hexagonal Mo<sub>3</sub>VTe<sub>8</sub> (space group P-6m2, no. 187), neutral vanadium-on-tellurium antisite (site 1 of 4), 36-atom cell
functional: SOGGA
remark: doubtful: the moment doesn't fit the electron count, so bands are partly filled on this k-mesh
net spin moment of the cell: 3.623 μB
largest spin moment on one atom: 0.920 μB

tetragonal Ba<sub>2</sub>Fe<sub>2</sub>OSe<sub>2</sub>F<sub>2</sub> (space group I4/mmm, no. 139)
functional: PBEsol
density of states within about 0.2 eV of the Fermi level: 0.397 states/eV per atom
largest spin moment on one atom: 3.289 μB

trigonal Ba<sub>7</sub>Sr<sub>4</sub>Ca(10-10) surface (space group P-3m1, no. 164), 11.7 Å film
functional: r²SCAN+D3(BJ)-ATM
work function: 2.41 eV

Zn2TiO4 (space group P4322), Ta substituting for Ti, 1 in 4
functional: PBEsol+SOC
net spin moment of the cell: 0.924 μB
largest spin moment on one atom: 0.344 μB
largest orbital moment on one atom, in size: 0.014 μB